DFT results

1. CoSb2O4 in P42/mbc: r2SCAN+U crystallographic density D_x 5.60 g/cm^3, formation energy with respect to competing phases -26 meV/atom
2. half-Heusler NiSnZr in #216: DFT-r2SCAN crystallographic density D_x 7.81 g/cm^3, atomisation energy per atom 5.29 eV atom⁻¹; vs measured: density 7.81 g/cm³ (MgAgAs type, X-ray density, X-ray powder diffraction)